First-principles data

Calculations on CdSbO2Cl [P21/m] with DFT-PBEsol yield an enthalpy of formation of -1.28 eV per atom.
With GW (G₀W₀@r2SCAN), we obtain for Al2NP [Pmn21] (+3% biaxial strain in the (001) plane, other dimensions held) a calculated E_gap of 1.37 eV.
Calculations on Sc6SiGeC2 [Fm-3m] (+0.8% biaxial strain in the (001) plane) with DFT-PBEsol yield a density of electronic states g(E) within roughly 0.2 eV on either side of the Fermi level of 0.466 states/eV per atom, a strain energy per atom of 1.967 meV per atom and a ⟨σ_∥⟩ (tension positive) of 2.267 GPa.
Calculations on ordered Cs1.5K0.5AgSb [Pm, monoclinic] with DFT (r2SCAN) (remark: doubtful) yield a CBM effective mass of 0.45 m_e.
Calculations on B2BaMgO5 [C2, monoclinic] with DFT (r2SCAN) (remark: without LO-TO splitting) yield a highest phonon wavenumber at q = 0 (without LO–TO splitting) of 1377 cm⁻¹.
With DFT (r2SCAN), we obtain for ordered CaCu2Te1.5Se0.5 [Cm, monoclinic] a direction-averaged hole mass m_h (harmonic mean) of 0.286 m_e.
With DFT (r2SCAN), we obtain for AgAsLi2S4 [I-42m, tetragonal] an enthalpy of formation of -0.71 eV per atom.
With OFR2, we obtain for BaSr2Zn [P4/mmm] a V/N of 42.1 Å³ per atom.